Calculated properties

polar orthorhombic (Pca21) Hf0.5Zr0.5O2 with Ba on 3.12% of the cation sites and Ta on 6.25% of the cation sites, stress-free, one quasi-random Zr15Hf14Ta2BaO64 cell, uniform polarization reversal through the tetragonal structure / r2SCAN+rVV10 / volume per cation site (at the transition state) 34.01 Å³ / calculated band gap (at the transition state) 4.27 eV
Lu-doped polar orthorhombic Hf0.5Zr0.5O2 (Pca2₁) with Lu on 6.25% of cation sites and charge-compensating vacancies on 1.56% of O sites, coherent with the (111) plane of the polar phase at +2% biaxial strain, in its own most stable orientation, one SQS supercell (Hf15Zr15Lu2O63) / r2SCAN+rVV10 / volume per cation site 34.50 Å³ / mean in-plane stress (positive if tensile) 6.4 GPa
polar orthorhombic (Pca21) Hf0.5Zr0.5O2 with Sr on 3.12% of the cation sites and compensating vacancies on 1.56% of the O sites, (111) film at 0% biaxial strain, one quasi-random Zr16Hf15SrO63 cell, uniform polarization reversal with oxygen crossing the cation planes, through Pbcm / r2SCAN+rVV10 / volume per cation site (at the transition state) 33.19 Å³ / calculated band gap (at the transition state) 3.92 eV
Y-doped polar orthorhombic ZrO2 (Pca2₁) with Y on 12.5% of cation sites and charge-compensating vacancies on 3.12% of O sites, (001) film, +2% biaxial strain, Zr28Y4O62 SQS cell, homogeneous polarization switching with polar and spacer layers interchanged / r2SCAN+rVV10 (remark: a more distorted form of the stress-free polar phase is lower) / volume per cation site (at the transition state) 35.60 Å³ / calculated band gap (at the transition state) 3.93 eV
Gd-doped polar orthorhombic HfO2 (Pca2₁) with Gd on 12.5% of cation sites and charge-compensating vacancies on 3.12% of O sites, (001) layer under equibiaxial strain of 0%, one Hf28Gd4O62 special quasi-random cell, domain-wall-free polarization reversal through the tetragonal phase / r2SCAN+rVV10 (remark: 4f levels left out) / volume per cation site (at the transition state) 33.97 Å³ / calculated band gap (at the transition state) 4.44 eV
Ca-Ti co-doped wurtzite AlN with 8.33% Ca and 8.33% Ti on the cation sites, (0001) film, biaxial strain ε = +1%, one Al40Ca4Ti4N48 quasirandom cell, lowest-lying unconstrained +P to −P path found, 48 f.u. / r2SCAN+rVV10 / volume per cation site (at the transition state) 22.48 Å³ / c/a ratio (at the transition state) 1.567 / calculated band gap (at the transition state) 2.09 eV
layered hexagonal (held flat) AlN with Be on 16.7% of the cation sites and Zr on 16.7% of the cation sites, stress-free, one quasi-random Al32Be8Zr8N48 cell / r2SCAN+rVV10 / volume per cation site 20.63 Å³ / c/a ratio 1.314
Ti-substituted Pca2₁ Hf0.25Zr0.75O2, 3.12% of cation sites, 0 GPa, Zr24Hf7TiO64 quasirandom supercell, single configuration / r2SCAN+rVV10 / volume per cation site 33.57 Å³ / mean polar displacement of the anions from their fluorite sites 0.284 Å
ZB ZnO containing 16.7% sodium and 16.7% indium (cation basis), 0 GPa, Zn32Na8In8O48 quasirandom supercell, single configuration / r2SCAN+rVV10 / volume per cation site 25.58 Å³
Ge-substituted Pca2₁ Hf0.25Zr0.75O2, 3.12% of cation sites, cell relaxed to zero stress, single Zr24Hf7GeO64 SQS, all units switched together via the tetragonal structure / r2SCAN+rVV10 / volume per cation site (at the transition state) 33.80 Å³ / calculated band gap (at the transition state) 4.67 eV
Mg-Ti co-doped wurtzite AlN with 16.7% Mg and 16.7% Ti on the cation sites, (0001) film, biaxial strain ε = +1%, one Al32Mg8Ti8N48 quasirandom cell, lowest-lying unconstrained +P to −P path found, 48 f.u. / r2SCAN+rVV10 / volume per cation site (at the transition state) 22.43 Å³ / c/a ratio (at the transition state) 1.555 / calculated band gap (at the transition state) 1.92 eV
Zn-doped polar orthorhombic ZrO2 (Pca2₁) with Zn on 3.12% of cation sites and charge-compensating vacancies on 1.56% of O sites, (111) film, -2% biaxial strain, Zr31ZnO63 SQS cell, homogeneous polarization switching with polar and spacer layers interchanged / r2SCAN+rVV10 / volume per cation site (at the transition state) 33.55 Å³ / calculated band gap (at the transition state) 4.05 eV
indium-doped HfO2, antipolar orthorhombic phase (Pbca), 6.25% of cation sites doped, 1.56% of oxygen sites vacant as compensation, coherent with the (001) plane of the polar phase at 0% biaxial strain, in its own most stable orientation, one SQS supercell (Hf30In2O63) / r2SCAN+rVV10 / volume per cation site 33.16 Å³ / mean in-plane stress (positive if tensile) 1.2 GPa
ZrO2 (polar orthorhombic, No. 29) doped with Sc and Mo on 12.5% and 6.25% of the cation sites respectively, 0 GPa, Zr26Sc4Mo2O64 quasirandom supercell, single configuration / r2SCAN+rVV10 / volume per cation site 33.70 Å³ / mean polar displacement of the anions from their fluorite sites 0.264 Å
ZB AlN containing 4.17% indium and 4.17% lanthanum (cation basis), 0 GPa, Al44In2La2N48 quasirandom supercell, single configuration / r2SCAN+rVV10 / volume per cation site 21.86 Å³
Y-doped polar orthorhombic HfO2 (Pca2₁) with Y on 6.25% of cation sites and charge-compensating vacancies on 1.56% of O sites, (001) layer under equibiaxial strain of -3%, one Hf30Y2O63 special quasi-random cell, domain-wall-free switching through Pbcm with oxygen displaced across the cation layers / r2SCAN+rVV10 / volume per cation site (at the transition state) 32.09 Å³ / calculated band gap (at the transition state) 3.59 eV